B3LYP-D4/C-PCM with 12 explicit outer waters run on [Ga(C₃H₄N₂)₂(OH)(H₂O)₃]2+ cation in aqueous media, octahedral, singlet, ligand bound by 2 ring N, protonated at ring N ×2; ligand, in any protonation state: imidazole finished: ⟨r(Ga–N_ring)⟩ = 2.042 Å, average Ga–O(hydroxide) bond length = 1.939 Å, mean Ga–O(water) bond distance = 2.053 Å, n_HB donated to outer-shell waters = 8, no. of H-bonds accepted from outer H₂O = 2